1. Sn3Y5P (space group P63/mcm): r²SCAN G 46.0 GPa, Young's modulus (Y) 113 GPa, Poisson coefficient 0.22, ρ 5.72 g/cm^3, bulk modulus of elasticity 66.0 GPa, universal anisotropy index A^U 0.31
2. Co2Sc3B2N3 (space group I4/mmm): r²SCAN interband contribution to ε2 at 0.5 eV 7.3, interband contribution to ε2 at 0.75 eV 12, interband contribution to ε2 at 1 eV 20, interband contribution to ε2 at 1.25 eV 15, interband contribution to ε2 at 1.5 eV 12, interband contribution to ε2 at 2 eV 9.6
3. RbNa2TlI4 (space group P2/m): r2SCAN+rVV10 calculated minimum direct band gap with spin-orbit coupling 3.30 eV
4. AuMg2Ca8 (space group C2/m): r²SCAN interband contribution to ε2 at 3 eV 3.1, interband contribution to ε2 at 5 eV 2.8
5. MgTi2Pd4Zn (space group R-3m): r²SCAN absorption cross section per unit volume of a small sphere in water from 400 to 700 nm 18 μm²/μm³, absorption cross section per unit volume of a small sphere in water from 700 to 1350 nm 7.1 μm²/μm³
6. Nb5TaC6 (space group C2/m): r²SCAN calculated E_gap 0.00 eV
7. Cu2Mn3O8 (space group C2/m): r2SCAN+U formation energy -1.52 eV atom⁻¹
8. Np2O2S (space group P-3m1): r²SCAN NN Np–O separation 2.36 angstrom, NN Np–S separation 2.96 angstrom
9. In4RhMg (space group I4/mcm): r²SCAN density of electronic states at εF 0.43 per eV per atom
10. BiTi3 (space group P21/m): r²SCAN ρλ along the worst axis 34.3 ×10⁻¹⁶ Ω m²
11. Tl2AuF8 (space group C2/m): r²SCAN Tl 6s PDOS per atom integrated over occupied states 0.6, centroid of the occupied Tl 6s PDOS (E_VBM = 0) -6.73 eV, Tl 6p PDOS per atom integrated over occupied states 0.5, centroid of the occupied Tl 6p PDOS (E_VBM = 0) -4.70 eV, Au 5d PDOS per atom integrated over occupied states 9.1, centroid of the occupied Au 5d PDOS (E_VBM = 0) -2.64 eV
12. Ga3Sc2Si2 (space group C2/m): r²SCAN L* 82, a* (CIELAB colour) 0.00, CIELAB b* 0.00, chroma C* 0.00
13. La2CoPt3Si4 (space group P-4m2): r²SCAN magnitude of ms(Co) with SOC 1.43 Bohr magnetons
14. Ni3Rb2Se4 (space group Fddd): r²SCAN calculated direct band gap 0.87 eV
15. Bi3YBa4O12 (space group Im-3m): r²SCAN NN Bi–O separation 2.13 angstrom, NN Y–O separation 2.21 angstrom, NN Ba–O separation 3.07 angstrom
16. CrAgIO6 (space group P-31c): r²SCAN silver 4d density of states at the Fermi energy per eV per silver atom 0.51, chromium 3d density of states at the Fermi energy per eV per chromium atom 0.80, iodine 5p density of states at the Fermi energy per eV per iodine atom 0.026, oxygen 2p density of states at the Fermi energy per eV per oxygen atom 0.13